Simulation summary

## Au4Ge4Bi3Sb (P3m1)
BEEF-vdW results
remark: doubtful: the cell and its end members may not have kept one structure
mixing enthalpy with respect to P3m1 AuGeBi and P3m1 AuGeSb: 3.201 meV atom⁻¹